Calculated properties

We ran transition-state theory on rev-vdW-DF2//r²SCAN+rVV10 (no better than guessing on published processes) on the initial uptake of (1-ethyl-1,4-cyclohexadiene)(ethylbenzene)ruthenium with no inhibitor on a-MoO3 (4.1 OH/nm², model of Mo native oxide) vs. a-SiO2 (4.1 OH/nm²) (p_precursor = 10 Pa) (remark: this method missed its lab check on sticking probabilities; first steps on ideal surfaces, not a film's selectivity; one patch of a glass that a learned potential made; the limits are for a further step that takes 1 s or no time; the reference surface relaxed to a lower form; the slab has a lower form; this approach missed its lab check on selectivity; uptake on SiO2 is rough; uptake on oxidised Mo may be too high) and found that its lower limit of log10 of the uptake rate on oxidized Mo over that on SiO2 at 150 °C is 0.5, its lower limit of log10 of the uptake rate on oxidized Mo over that on SiO2 at 250 °C is 0.9, its lower limit of log10 of the uptake rate on oxidized Mo over that on SiO2 at 350 °C is 0.9, its upper limit of the base-10 logarithm of the uptake rate on oxidised molybdenum relative to SiO2 at 150 °C is 6.6, its upper limit of the base-10 logarithm of the uptake rate on oxidised molybdenum relative to SiO2 at 250 °C is 8.7 and its upper limit of the base-10 logarithm of the uptake rate on oxidised molybdenum relative to SiO2 at 350 °C is 8.1.